Calculated properties

* film of rhombohedral Ni3Se2(01-12) on rhombohedral LaSb5O12(10-14): r2SCAN+rVV10 with HSE06 band edges (remark: this method failed a lab check: a barrier's change between two metals on one substrate) electron barrier 1.71 eV, hole barrier 3.00 eV
* film of tetragonal Pd4Se(110) on monoclinic Ga2Se3(010): r2SCAN+rVV10 with HSE06 band edges (remark: this method failed a lab check: a barrier's change between two metals on one substrate) electron barrier 1.17 eV, hole barrier 0.888 eV
* film of cubic TiN(100) on tetragonal InGaP2(100) [zincblende (110)]: r2SCAN+rVV10 with HSE06 band edges (remark: this method failed a lab check: a barrier's change between two metals on one substrate) electron barrier 0.570 eV, hole barrier 1.21 eV
* film of B2 TiTc(110) on cubic InAs(110), coincidence cell 3: r2SCAN+rVV10 with HSE06 band edges (remark: this method failed a lab check: a barrier's change between two metals on one substrate) electron barrier -0.597 eV, hole barrier 0.888 eV
* film of WC-type MoP(10-10) on cubic Mg2Ge(111): r2SCAN+rVV10 with HSE06 band edges (remark: this method failed a lab check: a barrier's change between two metals on one substrate) electron barrier 0.413 eV, hole barrier 0.00790 eV
* Zr(10-10)/ML GeS contact: r2SCAN+rVV10 with HSE06 band edges (remark: the sheet didn't stay whole; this method failed a lab check: a barrier's change between two contacts, against spectra) electron barrier 1.46 eV, hole barrier 0.939 eV
* film of monoclinic NbAs2(20-1) on zinc-blende BeTe(110): r2SCAN+rVV10 with HSE06 band edges (remark: this method failed a lab check: a barrier's change between two metals on one substrate) electron barrier 1.43 eV, hole barrier 0.949 eV
* film of orthorhombic TiSi(210) on tetragonal AgYTe2(001): r2SCAN+rVV10 with HSE06 band edges (remark: this method failed a lab check: a barrier's change between two metals on one substrate) electron barrier 0.472 eV, hole barrier 0.965 eV
* Fm-3m Pt(100) on P4/nmm CaHI(001): r2SCAN+rVV10 with HSE06 band edges (remark: this method failed a lab check: a barrier's change between two metals on one substrate) electron barrier 1.47 eV, hole barrier 2.45 eV
* TiSi/InGaAs2(001) stack: r2SCAN with HSE06 band edges (remark: this method failed a lab check: a barrier's change between two contacts on one III–V crystal; this method failed a lab check: a barrier's change between two nitrides or other such compounds on Si or Ge) electron barrier -0.130 eV, hole barrier 0.649 eV
* film of bcc Nb(110) on rhombohedral GaF3(10-14): r2SCAN+rVV10 with HSE06 band edges (remark: this method failed a lab check: a barrier's change between two metals on one substrate) electron barrier 1.76 eV, hole barrier 6.01 eV
* film of fcc Ag(111) on monoclinic ScNbO4(010): r2SCAN+rVV10 with HSE06 band edges (remark: this method failed a lab check: a barrier's change between two metals on one substrate) electron barrier 1.07 eV, hole barrier 4.07 eV
* film of hexagonal Ru(10-10) on monoclinic MgMoO4(110): r2SCAN+rVV10 with HSE06 band edges (remark: this method failed a lab check: a barrier's change between two metals on one substrate) electron barrier 1.12 eV, hole barrier 3.99 eV
* P63/mmc NbSe2(0001) on I4/mmm Bi2O2Se(101): r2SCAN+rVV10 with HSE06 band edges (remark: this method failed a lab check: a barrier's change between two metals on one substrate) electron barrier 0.734 eV, hole barrier 0.214 eV
* WC/Ga2AsP(001) stack: r2SCAN with HSE06 band edges (remark: this method failed a lab check: a barrier's change between two contacts on one III–V crystal; this method failed a lab check: a barrier's change between two nitrides or other such compounds on Si or Ge) electron barrier 1.06 eV, hole barrier 0.753 eV
* 1T-TaSe2/ML PtS2 contact: r2SCAN+rVV10 with HSE06 band edges (remark: this method failed a lab check: a barrier's change between two contacts, against spectra) electron barrier 0.753 eV, hole barrier 1.90 eV
* P-3m1 TiSe2(0001) on Cc Cu2GeS3(010): r2SCAN+rVV10 with HSE06 band edges (remark: this method failed a lab check: a barrier's change between two metals on one substrate) electron barrier 0.636 eV, hole barrier 0.594 eV
* Mo(110)–CaF2(111) interface: r2SCAN+rVV10 with HSE06 band edges electron barrier 3.24 eV
* film of hexagonal SrPd5(0001) on cubic ZnS(110): r2SCAN+rVV10 with HSE06 band edges (remark: this method failed a lab check: a barrier's change between two metals on one substrate) electron barrier 1.40 eV, hole barrier 2.00 eV
* W/In2AsP(110) stack: r2SCAN with HSE06 band edges (remark: this method failed a lab check: a barrier's change between two contacts on one III–V crystal; this method failed a lab check: a barrier's change between two nitrides or other such compounds on Si or Ge) electron barrier -0.146 eV, hole barrier 0.897 eV
* Pm-3m TiRu(100) on I41/a ZrGeO4(001): r2SCAN+rVV10 with HSE06 band edges (remark: this method failed a lab check: a barrier's change between two metals on one substrate) electron barrier 0.802 eV, hole barrier 5.02 eV
* Co(0001)–SnO2(110) interface: r2SCAN+rVV10 with HSE06 band edges electron barrier -0.209 eV
* film of A15 Cr3Si(100) on cubic MgSe2(100): r2SCAN+rVV10 with HSE06 band edges (remark: this method failed a lab check: a barrier's change between two metals on one substrate) electron barrier 1.84 eV, hole barrier 0.826 eV
* P6222 NbSi2(10-10) on I4/mmm Rb2CaH4(001): r2SCAN+rVV10 with HSE06 band edges (remark: this method failed a lab check: a barrier's change between two metals on one substrate) electron barrier 1.20 eV, hole barrier 3.22 eV